First-principles data

m-HfO2 (100) slab in vacuum (P21/c, 6 cation layers), biaxially strained by -3%, no adsorbates by LDA on r2SCAN+rVV10 geometries (remark: not checked against measurements) => surface energy per unit area (mean of both faces, relative to the equally strained crystal) 2.14 J/m2, ΔE vs. unstrained bulk m-phase (P21/c) 614.6 meV per cation, E_bulk(parent crystal, same strain) − E_bulk(monoclinic P21/c, unstrained) 44.4 meV per cation, magnitude of the vacuum potential step across the slab 0.00 eV
free-standing (211) slab of antipolar orthorhombic (Pbca) ZrO2 with 5 cation layers, indices based on a 10.1 × 5.3 × 5.1 Å unit cell, +3% in-plane biaxial strain, no adsorbates by r2SCAN on r2SCAN+rVV10 geometries (remark: not checked against measurements) => surface energy per unit area (mean of both faces, relative to the equally strained crystal) 1.31 J/m2, ΔE vs. unstrained bulk m-phase (P21/c) 492.1 meV per cation, E_bulk(parent crystal, same strain) − E_bulk(monoclinic P21/c, unstrained) 97.4 meV per cation, magnitude of the vacuum potential step across the slab 0.00 eV